Zr3Ni4Ge2 in P-62m by DFT-r2SCAN -> product of resistivity and electron mean free path along the least favourable axis 42.3 ×10⁻¹⁶ Ω m²